First-principles data

r2SCAN+rVV10 predicts that Sm-doped polar orthorhombic ZrO₂ (Pca2₁) with Sm on 6.25% of cation sites and charge-compensating vacancies on 1.56% of O sites (unstressed, disorder represented by a single Zr₃₀Sm₂O₆₃ quasirandom cell) has a volume per cation site of 34.40 Å3 and a mean anion polar displacement (fluorite reference) of 0.272 Å.
RPBE + transition-state theory with r2SCAN vibrations gives the Ti vacancy on Si-terminated C49 TiSi2(021) (bulk-truncated surface) (remark: the same calculation in r2SCAN missed its lab check on pure metals' adatoms; its lowest form is Si vacancy plus Ti vacancy plus Si adatom; a lower path may exist; another, rearranged cut of this plane is lower; this ideal face wouldn't be stable in equilibrium) a log₁₀(D⊥ / cm² s⁻¹) of the defect at 300 °C, perpendicular to [100] of -24.6, a log10(δD_s / cm³ s⁻¹) at 100 °C across [100], stoichiometric crystal of -54.2, a log10(δD_s / cm³ s⁻¹) at 300 °C across [100], stoichiometric crystal of -37.9 and a log10(δD_s / cm³ s⁻¹) at 400 °C across [100], stoichiometric crystal of -33.4.